{"compound": "BP", "space_group": "F-43m", "system": "in tension along [110], other stresses relaxed", "method": "r2SCAN", "remark": "past the first instability in r2SCAN", "lowest vibrational frequency of a small supercell strained 22.5% in tension (rigid translations removed, imaginary shown as negative) [THz]": -6.17}
{"compound": "Si3N4", "space_group": "P31c", "system": "α-Si3N4-type structure, in tension along [2-1-10], other stresses relaxed", "method": "r2SCAN", "lowest q = 0 optical-mode frequency at 17.5% tensile strain, with imaginary frequencies reported as negative [THz]": 5.04}
{"compound": "ZrN", "space_group": "Fm-3m", "system": "in tension along [110], other stresses relaxed", "method": "r2SCAN", "remark": "past the first instability in r2SCAN", "lowest vibrational frequency of a small supercell strained 22.5% in tension (rigid translations removed, imaginary shown as negative) [THz]": -1.50, "lowest vibrational frequency of a small supercell strained 25% in tension (rigid translations removed, imaginary shown as negative) [THz]": -2.54}
{"compound": "rhodium aluminide (RhAl)", "space_group": "Pm-3m", "system": "under uniaxial tension along [111], all other stress components relaxed", "method": "r2SCAN", "remark": "past the first instability in r2SCAN", "lowest vibrational frequency of a small supercell strained 17.5% in tension (rigid translations removed, imaginary shown as negative) [THz]": -1.03}